DFT results

compound  space group  theory  remark  magnetic moment [μ_B/atom]
SiTe  R-3m  optB86b-vdW  -  0.00
La2Zr2O7 (lanthanum zirconium oxide)  C2/m  DFT (r2SCAN)  -  0.00
Th3Pt  Cmcm  DFT (r2SCAN)  -  0.00
double perovskite Sm2CoMnO6  -  r2SCAN+U  4f moments left out  0.60
Li2EuSiTe4  I-42m  DFT (r2SCAN)  -  0.00
Na8Si7O18  R-3c  DFT (r2SCAN)  -  0.00
TbScGe  I4/mmm  DFT-PBEsol  4f moments left out; the magnetic order is undecided  0.14
HgZn2Se3  Fdd2  r2SCANh  -  0.00
Y3Ir3Zn  Cmcm  DFT (r2SCAN)  -  0.00
VNi5Cu2  I4/mmm  DFT (r2SCAN)  -  0.00
PdZrF6  R-3  r2SCANh  -  0.00
Ga2AlN3  Cmc21  DFT (r2SCAN)  -  0.00
ZrCuSiAs-type LaZnAsO  -  r2SCANh  -  0.00
SrIn12O19  P63/mmc  r2SCAN+rVV10  -  0.00
Cs2Ag2ZrSe4  P42/mcm  r2SCAN+rVV10  -  0.00
SrIn2Sn2  P-3m1  r2SCAN+rVV10  -  0.00
Ca4CoNi2C5  C2/m  r2SCAN+rVV10  -  0.00
YScO2(O2)  P21/m  hybrid DFT (HSE06)  -  0.00
matlockite-type BaBrF  P4/nmm  hybrid DFT (HSE06)  -  0.00
TbSF  P4/nmm  DFT (r2SCAN)  4f moments left out  0.00
CaSmGa3O7  Cmm2  DFT (r2SCAN)  4f moments left out  0.00
MgTiMoSe4  Cm  DFT (r2SCAN)  the magnetic order is undecided  0.04
ZrGe2O6  P42/mnm  DFT (r2SCAN)  -  0.00
SrCa2Ga2Si2  Immm  DFT (r2SCAN)  -  0.00